Co2As (P-62m): theory against experiment

### Lattice constant a
| source | value | notes |
|---|---|---|
| experiment | 6.066 Å | Fe2P type |
| DFT-PBEsol | 5.903 Å | calculated |

### Lattice constant c
| source | value | notes |
|---|---|---|
| experiment | 3.557 Å | Fe2P type |
| DFT-PBEsol | 3.472 Å | calculated |